{"formula": "interstitial Ga near the interface of amorphous HfO2 on amorphous InGaZn4O7", "case": "6.8 Å into the amorphous InGaZn4O7 from interface 1, bonded to 5 O at charge +3", "xc": "HSE", "remark": "one site in one model; shallow levels aren't counted; includes a wider rearrangement of the stack; the defect moves or rebonds away from this site", "thermodynamically stable charge state for all Fermi levels in the gap of amorphous InGaZn4O7 [e]": 3}
{"formula": "F_i near the a-Al2O3/a-InGaZn4O7 interface", "case": "on the a-Al2O3 side, 3.7 Å from interface 1, bonds to Al: 1 at charge +1, 2 at charge -1", "xc": "r²SCAN", "remark": "one site in one model; shallow levels aren't counted", "thermodynamically stable charge state for all Fermi levels in the gap of amorphous InGaZn4O7 [e]": -1}